Computed values

| Formula | Space group | Functional | Remark | Result | experiment |
|---|---|---|---|---|---|
| triclinic NaYbP₂S₆ | P-1 | PBE+D3 | - | lattice parameter along the a axis 6.794 Å; lattice parameter b 7.019 Å; unit-cell edge length c 9.006 Å; α 87.91 deg; unit-cell angle β 87.19 deg; unit cell angle ∠(a, b) 89.08 deg | - |
| MnWO4 | P2/c | HSEsol | without LO-TO splitting | ω_max(Γ) 907 cm-1 | highest zone-centre phonon = 885 cm⁻¹ (wolframite, 298 K, highest Raman-active mode, Ag; infrared modes not listed, Raman spectroscopy) |